Simulation summary

Ru (space group P63/mmc), Li replacing Ru at the coherent twin interface with (10-12) twin plane
functional: RPBE on r2SCAN geometries
remark: not checked against measurements; the reference site may not be converged
E_seg at the tighter in-plane site of the fault, negative for binding: -0.504 eV

Mg_Si in δ-Ni2Si(100) (Ni termination, depth 0.6 Å), axes b < a < c
functional: RPBE on rescaled rev-vdW-DF2 geometries
remark: the same calculation in rev-vdW-DF2 missed its lab check on pure metals
segregation energy E_seg with respect to the same type of site at a depth of 3.5 Å (negative if this site is favoured): -0.01 eV

RuAl (space group Pm-3m), Ni substituting for Al at the unstable stacking fault for [001] slip on the (110) plane
functional: RPBE on r2SCAN geometries
remark: not checked against measurements; the reference site may not be converged; this method finds another magnetic state; the straight path's top, though a path that relaxes sideways is lower
ΔE_seg (site adjacent to the fault plane, nearest position, negative = segregation favored): 0.567 eV
ΔE_seg (most favorable site near the fault, negative = segregation favored): 0.002 eV

Cu (space group Fm-3m), substitutional Zr on the Cu site at the (111) extrinsic stacking fault
functional: r²SCAN
remark: not checked against measurements
ΔE_seg (site adjacent to the fault plane, nearest position, negative = segregation favored): -0.060 eV